RPBE on rescaled r2SCAN geometries run on CoSi (P213, #198), freestanding 0.66 nm (100) film, 12 atomic layers, both faces Co/Si-terminated and cut 0.87 Å above the next Co/Si layer, with 5.2 Cl atoms/nm² adsorbed in an ordered layer on the top face, 300 K, current along the less conductive in-plane <100> axis (remark: not checked against measurements; a lower magnetic state may have been missed; functionals differ widely on its moments) finished: ballistic-limit G/W (chemical potential shift Δμ = -0.2 eV) = 1.70 G₀/nm, ballistic-limit G/W (chemical potential shift Δμ = -0.1 eV) = 1.44 G₀/nm, ballistic-limit G/W (chemical potential shift Δμ = +0.1 eV) = 2.40 G₀/nm, ballistic-limit G/W (chemical potential shift Δμ = +0.2 eV) = 2.32 G₀/nm
PBEsol on r2SCAN+rVV10 geometries run on zero-bias MIM junction of FE ZrO2(001) (Pca2_1) with W(110) on both sides, 8 cation planes thick, bcc W strained to fit the film, abrupt single-domain model, polarization counted from cubic fluorite, with 1/2 O removed for each outermost cation at its top interface, at the bottom electrode (remark: the same calculation in r2SCAN+rVV10 missed its lab check; includes any change in the interface's bonding) finished: electron barrier with polarization pointing away from the electrode minus that with it pointing toward the electrode = -0.34 eV
PBEsol ΔSCF on r2SCAN+rVV10 geometries run on TiN(111) with a full NH adlayer extending the nitrogen sublattice, F atom (bonded to Ti of the surface; one of 2 alike) of reacted ClF3 (split into ClF2 (on Ti) and F (on Ti)), coverage 1.08 per nm² (remark: its lab check passed, but had no case like this; an idealized termination; other products may be lower) finished: F 1s core-level binding energy (CLBE, Fermi-level reference, aligned to one measured peak) = 684.12 eV
GGA-PBEsol run on polar orthorhombic (Pca21) HfO2 with Al on 12.5% of the cation sites and Mo on 6.25% of the cation sites, stress-free, one quasi-random Hf26Al4Mo2O64 cell, single domain, axis 1 the long one and 3 along the polarization as counted from fluorite (remark: not checked against measurements) finished: e33 = -1.87 C m⁻², e31 = -2.91 C m⁻², e32 = -1.95 C m⁻², e15 = -0.62 C m⁻², e24 = 0.58 C m⁻²
GGA-PBEsol run on Mo(110) with no preadsorbed species, band of the antisymmetric C-H stretch of CH3 bonded to three Mo (one mode per cell) at the reacting site after the step GaMe3 → GaMe2* + Me*, 1.1 nm² cell (remark: such values missed their lab check in r2SCAN+rVV10; the product may have lower forms) finished: harmonic vibrational wavenumber ν̃ = 2676 cm^-1
DD-PBE0 on HSE06 geometries run on β-Ga2O3 (C2/m, #12), substitutional zinc on the gallium site next to substitutional aluminum on the gallium site (Zn_Ga–Al_Ga), charge +1, spin 1, on the Ga site with 4 O at a mean 1.84 Å and the Ga site with 6 O at a mean 2.00 Å, about C1 symmetry finished: total net spin on aluminum atoms = -0.01 electrons, total net spin on gallium atoms = -0.04 electrons, total net spin on oxygen atoms = 2.04 electrons, total net spin on zinc atoms = 0.00 electrons
transition-state theory on r2SCAN+rVV10 run on bare α-Al2O3(0001), etch step Cl2(g) → Cl (on 1 Al) + Cl (on 1 O), with the surface's O-Al formed (Cl2 breaking its Cl-Cl bond), 1.37 nm² cell (remark: not checked against measurements) finished: log10 of the rate per empty site in s⁻¹ for gas-phase reactant at 1 Torr crossing the barrier at 250 °C = 4.3, log10 of the rate per empty site in s⁻¹ for gas-phase reactant at 1 Torr crossing the barrier at 600 °C = 3.6, base-10 logarithm of the forward rate constant in s⁻¹ at 25 °C, with the adsorbed state as the initial state = 5.7, base-10 logarithm of the forward rate constant in s⁻¹ at 250 °C, with the adsorbed state as the initial state = 8.5, base-10 logarithm of the forward rate constant in s⁻¹ at 600 °C, with the adsorbed state as the initial state = 10.1
GGA-PBEsol run on magnesium impurity at the CSL Σ9 (114)[1-10] symmetric tilt boundary in fcc iridium, one solute atom per 1.25 nm² (remark: only its sign in r2SCAN was checked against measurements; the parted cell's thin grains changed as it relaxed) finished: Rice-Wang embrittlement energy per solute atom, signed negative for embrittlers and positive for cohesion enhancers, solute not redistributed after cleavage = -0.01 eV
r2SCAN+rVV10//rev-vdW-DF2 run on loss of one H atom from adsorbed CH2CCH to the Hf/N-terminated HfN(100) surface, leaving CHCCH* and H* (remark: not checked against measurements) finished: reaction energy with each species adsorbed separately = -0.05 eV
HSE06 on r2SCAN geometries run on amorphous indium gallium zinc oxide with an atomic ratio of In:Ga:Zn = 2:3:1, O atom (bonded to 2 In and 1 Ga; 3.17 Å from the defect) at an O vacancy holding two H (charge +2; as one H on metal and a hydroxyl; the missing O was bonded to 1 In and 2 Ga; nearest metals Ga at 1.9 Å, In at 1.9 Å, Ga at 3.1 Å, Ga at 3.2 Å and Ga at 3.6 Å) (remark: such values missed their lab check; a learned potential made the glass; includes a lasting rearrangement of the glass) finished: C_Q (e²qQ/h) of ¹⁷O = 5.66 MHz
HSE run on MgZnO2 (Pmc21), Ni on Zn's site, an ordered alloy finished: nearest-neighbour Ni–O distance, charge state +1 = 1.85 Å, nickel displacement from the lattice site in the +1 charge state = 0.01 Å, nearest-neighbour Ni–O distance, charge state 0 = 1.98 Å, nickel displacement from the lattice site in the 0 charge state = 0.05 Å
LAK ΔSCF on r2SCAN geometries run on amorphous In-Ga-Zn oxide (In:Ga:Zn = 1:4:1), O atom (neighbours Ga at 1.88 Å (which has 4 O), Ga at 1.90 Å (4 O), Ga at 1.95 Å (2 O); 3.16 Å from the defect) at an O vacancy holding one H (charge -1; as H on metal; the missing O was bonded to 3 Ga; nearest metals Ga at 1.5 Å, Ga at 2.1 Å, Ga at 2.4 Å, Ga at 3.7 Å and Ga at 3.8 Å) (remark: not checked against measurements; a learned potential made the glass; metals trap two of the electrons, and in HSE06 such forms are almost never as stable as charge +1; without the cell's charged background, about 0.2 eV higher per unit of positive charge) finished: ΔBE(O 1s) relative to the O mean in the defect-free film = 0.12 eV